| crystal | system | theory | remark | adsorption energy (negative if bound) [eV] |
|---|---|---|---|---|
| RuO4/α-cristobalite SiO2(101) with 4.9 Si–CH3 nm⁻² | adsorbed without dissociation, 0.61/nm² | r²SCAN+rVV10 | not checked against measurements; at best metastable, as a reacted form is lower in r2SCAN+rVV10 | -0.34 |